Computed values

Crystal, Space group, Case, Functional, Remark, Result
N_O in amorphous In-Ga-Zn-O (In:Ga:Zn = 2:2:1), -, "site: O, original bonds: O–Ga 1.82 Å, O–Ga 1.86 Å, O–Zn 1.95 Å", HISS, "a learned potential made the glass; not checked against measurements, and a related check on crystals missed; one site in one model", E_CBM - E(-/+) 0.85 eV; E(-/+) - E_VBM 2.54 eV
AlH(N(CH3)3) on the (0001) surface of ruthenium, -, -, RPBE//rev-vdW-DF2, the same calculation in rev-vdW-DF2 missed its lab check, "formation energy referenced to solid Al and gas-phase CH4, NH3 and H2 1.23 eV"
gas-phase ion-pair formation e⁻ + SnMe2I → SnMe2⁺ + I⁻ + e⁻, -, -, PBE0-D3(BJ)//ωB97X-D3(BJ), not checked against measurements, 0 K thermochemical limit for the reaction 6.57 eV
exit-channel complex of the gas-phase RuCl4 + BH3 → RuHCl3 + BH2Cl ligand exchange, -, total electron spin 0, PBE0-D3(BJ)//ωB97X-D3(BJ), not checked against measurements; a ground state's spin is unsure, "enthalpy minus the summed enthalpies of the isolated reactants, all at 298 K -131.6 kJ/mol"
"AlN(10-10), with one NH2 on each top Al and one H on each top N", -, "N atom (in H4HfN2; bonded to 2 H and Hf; accepting an H bond from N; one of 2 alike) of the adsorbed product of the step N-H* + N-Hf(NH2)3* → (N)2Hf(NH2)2* + NH3 (earlier: HfCl4 binds at N-H and loses Cl as HCl, then NH3 replaces the grafted group's Cl with NH2, releasing HCl (three times)), coverage 1.08 per nm²", PBEsol ΔSCF on r²SCAN+rVV10 geometries, not checked against measurements; the product may have lower forms, N 1s chemical shift referenced to the nitrogen atom bonded to 3 H in the free NH3 molecule -3.30 eV
Sb segregated at the Σ9 (221)[1-10] symmetric tilt grain boundary in fcc Cu, -, "substituted for Cu where the boundary is most open, one solute atom per 0.77 nm² of grain boundary", DFT (r2SCAN), this method missed its lab check, "solute binding energy relative to a substitutional site in bulk Cu, negative if bound -0.33 eV"
gas-phase reaction SiH3(nBu) → SiH4 + C4H8, -, C4H8: 1-butene, ωB97M-V//PBE0-D3(BJ), not checked against measurements, Δ‡H at 298 K (one step) 309.0 kJ/mol; Gibbs free energy of activation at 298 K and 1 bar (one step) 313 kJ/mol; Gibbs free energy of activation at 500 K and 1 bar (one step) 314 kJ/mol; Gibbs free energy of activation at 700 K and 1 bar (one step) 316 kJ/mol
amorphous InGaZnO4 (cooled at 270 K/ps), -, "Zn atom (bonded to 4 O; 3.79 Å from the defect) at an O vacancy (charge 0; the missing O was bonded to 2 In and 1 Ga; nearest metals In at 1.7 Å, In at 1.8 Å, Ga at 2.4 Å, Ga at 3.5 Å and In at 3.7 Å)", HSE06 on r²SCAN geometries, such values missed their lab check; a learned potential made the glass; includes a lasting rearrangement of the glass, zinc-67 quadrupolar coupling C_Q 20.9 MHz
(101) surface of α-cristobalite SiO2 with 4.9 Q³ silanols per nm², -, "reaction O-H* + SiH3(NSi2H6) → O-SiH2(NSi2H6)* + H2 (first ligand exchange), computational cell spanning 1.63 nm^2", HSE06-D3(BJ)//r²SCAN+rVV10 with a ωB97M-V cluster correction, r2SCAN+rVV10 missed its lab check on barriers; includes a rearrangement after desorption, overall energy barrier including desorption (largest rise from any state to a subsequent one) 1.55 eV
surface reaction Si2H6_ads → SiH3SiH2_ads + H_ads on Mo(110) with 3.6 × 10¹⁴ cm⁻² of preadsorbed Br, -, periodic surface cell of 1.12 square nanometres, r²SCAN+rVV10//rev-vdW-DF2, the same calculation in rev-vdW-DF2 missed its lab check on clean surfaces' barriers; a reactant or product has no intact minimum; further bonds break past the saddle, E_TS relative to the gas-phase reactant -4.30 eV
organosilicate glass (SiCOH) with one methyl group to three Si (modelled as Si30C10O55H30), -, "reaction Si-O + HCl → Si-Cl + H-O of one molecule with one Si-O bond, at one 1.62 Å bond picked for a low transition state, with the attacked Si bonded to 4 O, and the leaving O to 2 Si at an angle of 122° to the bond", rev-vdW-DF2 on r²SCAN+rVV10 geometries, the same calculation in r2SCAN+rVV10 missed its lab check on reaction energies; the glass is a bond-switching model, ΔE_r with respect to the isolated gas molecule and the empty glass host (exothermic if < 0) 0.29 eV
diamond cubic Si, No. 227, "Zn_{Si}-Na_{i}, lowest-energy configuration for each charge state", DD-r²SCAN, -, "relaxation volume for q = -1, E_F at the VBM 15.5 Å^3; relaxation volume of the defect with charge -1, electron chemical potential at the CBM 18.2 Å^3; change in formation energy per unit tensile biaxial strain in the (001) plane for charge state -1 with the Fermi level at the valence band maximum -121 meV/%; lowest slope of formation energy vs. tensile strain among defect orientations, uniaxial stress along [110], charge -1, Fermi level at the valence band maximum -59 meV/%; upper limit over orientations of the formation energy vs. tensile strain slope, uniaxial stress along [110], charge -1, Fermi energy at the valence band edge -55 meV/%"
diamond-cubic Ge, -, "point defect S_{Ge}, charge state +1, 1 unpaired electron, free-carrier scattering neglected, defect concentration 1 × 10²⁰ cm⁻³, T = 300 K, RTA", HSE06 (partly with r²SCAN force constants) + T-matrix and Boltzmann transport, "the same calculation in r2SCAN missed its lab check on dopants that give free carriers; leaves out scattering by the defect's spin or reorientation; from a small supercell, whose images affect the defect strongly", frequency below which phonons carry 50% of the heat 0.98 THz; phonon mean free path at 50% cumulative thermal conductivity 550 nm
amorphous Al2O3 with 7.2 OH/nm², -, "reaction [C6H6N]* + GaMe3 → Me* + [C6H6N]GaMe2 (GaMe3 = trimethylgallium) at a full inhibitor layer of aniline (bound by aniline + OH* → C6H6N* + H2O; 4.5 per nm²), at a gas pressure of 10 Pa, in a 1.11 nm² simulation cell", transition-state theory on optB88-vdW//r²SCAN+rVV10, "not checked against measurements; from a constrained structure, not a true saddle; one patch of a glass that a learned potential made; the slab has a lower form; with estimated vibrations", log10 of the forward rate constant from the adsorbed state (s⁻¹) at 250 °C -14.5
Cu2O(100) with 5.6 bridging OH per 100 Å² (model for the native oxide on copper), -, "reaction C4H9S* + H2O → BuSH + OH* at a full inhibitor layer of butanethiol (bound by BuSH + OH* → C4H9S* + H2O; 5.6 per nm²), 1.43 nm² periodic slab model", optB88-vdW//r²SCAN+rVV10, r2SCAN+rVV10 missed its lab check on layers' densities and losses, "transition-state energy relative to the adsorbed state 2.10 eV; saddle-point energy relative to the isolated reactants 1.94 eV; reaction energy to the fully separated products, referenced to the separated reactants 1.44 eV"
ferroelectric orthorhombic HfO2, -, "Al_{Hf}-V_{O}, lowest-energy configuration for each charge state", hybrid DFT (HSE06), not checked against measurements, "P_min (q = -1, E_F at VBM), lowest principal value of the elastic dipole tensor P_ij (P > 0 for expansion) -14.4 eV; second-largest principal value of the elastic dipole tensor P_ij at q = -1 with the Fermi level at the valence band edge (positive sign for expansion) -10.7 eV; highest elastic dipole principal value for the defect with charge -1, Fermi level at the top of the valence band (expansion positive) 0.1 eV"